First-principles data

bimolecular oxidative-addition reaction between RhCl(CO)<sub>2</sub>(g) and PH<sub>3</sub>(g) producing RhH(PH<sub>2</sub>)Cl(CO)<sub>2</sub>(g)
functional: ωB97X-D3(BJ)
remark: a species has a lower, rearranged form; the bond is only partly broken in the product
P···H distance for the cleaved bond in the product: 1.78 angstrom
Mayer bond index for the cleaved P-H bond in the product: 0.41
length of the newly formed Rh–P bond in the product: 2.32 angstrom
Mayer bond order of the product's new rhodium–phosphorus bond: 0.85
length of the newly formed Rh–H bond in the product: 1.59 angstrom
Mayer bond order of the product's new rhodium–hydrogen bond: 0.60